Calculated properties

We ran r2SCAN+rVV10 on SiH4 adsorbed at the fluorinated (-111) face of monoclinic HfO2, 18.3 F per square nanometre (associative (non-dissociative) adsorption at 0.76 nm⁻²) (remark: the surface is metastable, as it has a lower form) and found that its adsorption-induced deformation energy of the surface is 0.10 eV, its deformation energy of the adsorbate is 0.02 eV, its interaction energy between the deformed adsorbate and the deformed surface is -0.43 eV, its nonlocal dispersion contribution to the adsorption energy is -0.20 eV, its adsorption-induced change in zero-point energy is 0.06 eV and its highest harmonic vibrational frequency of the adsorbate is 2276 cm^-1.

We ran r2SCAN + defect scattering theory on interstitial O in TiSi2 (space group Fddd) (with a the shortest axis and c the longest) (remark: not checked against measurements) and found that its Δρ_0,avg/c in the dilute limit is 15.4 μΩ cm per at.%, its dilute-limit defect resistivity per at.% for current along a is 16.2 μΩ cm per at.%, its specific residual resistivity along the b axis (dilute limit) is 17.2 μΩ cm per at.% and its residual resistivity increase per at.% of defects along [001], dilute limit is 12.9 μΩ cm per at.%.

We ran DFT-r2SCAN on hcp Ru(0001) with one adsorbed H atom per cell (101 Å² surface cell) and found that its avg. Ru-H bond length, deposit–substrate is 1.90 Å.

When Zn and Si co-doped wurtzite GaN (8.33% and 8.33% of cation sites, respectively) ((0001) film, equibiaxial strain +2%, one SQS realization, cell contents Ga40Zn4Si4N48) is calculated with DFT-PBEsol (remark: not checked against measurements), the thickness coupling coefficient kt² is 2.6 %.

When an isolated system of one neutral manganese atom and one neutral technetium atom (zero of energy at infinitely separated atoms, lowest electronic state obtained) is calculated with scalar-relativistic MP2 (remark: not checked against measurements; far from CCSD(T), as second order isn't enough), the interatomic potential energy U(r) at r = 1.3 Å is 10.73 eV.

When an O vacancy (charge +1; the missing O was bonded to 2 In and 1 Ga; nearest metals Ga at 1.9 Å, In at 2.0 Å, In at 2.5 Å, Ga at 3.3 Å and In at 3.7 Å) in underdense amorphous InGaZnO4 of density 4.75 g/cm³ is calculated with DFT-r2SCAN (remark: not checked against measurements; a learned potential made the glass; this form is never the stable one in HSE06), the standard deviation of the complete electron paramagnetic resonance line shape from hyperfine coupling to indium, gallium and hydrogen nuclei is 254.2 mT, the residual In, Ga and H hyperfine-induced ESR width without the dominant nucleus (SD of the full spectrum about its centre) is 21.1 mT and the spin participation ratio (as a fraction of a cell of about 170 atoms) is 0.052.

When a Zn atom (bonded to 5 O; 3.26 Å from the defect) at interstitial H (charge +1; as a hydroxyl; nearest metals Ga at 2.5 Å, In at 2.5 Å, In at 2.6 Å, Ga at 2.7 Å and In at 2.8 Å) in amorphous phase of In-Ga-Zn-O with 4:2:3 cation stoichiometry is calculated with HSE06 on r2SCAN geometries (remark: such values missed their lab check; a learned potential made the glass; the sign means little, as η is near 1), the ⁶⁷Zn C_Q is 13.1 MHz.

We ran DFT-HSE06 on O interstitial near the SiO2/Si3N4 interface (on the a-Si3N4 side, 0.5 Å from interface 1, bonds to Si: 2 at charge +1, 2 at charge -2) (remark: one site in one model; the defect moves or rebonds away from this site; its depth differs with its charge; this method missed its lab check; includes rebonding) and found that its configuration coordinate displacement ΔQ for the 0/-1 transition is 20.6 amu^½ Å.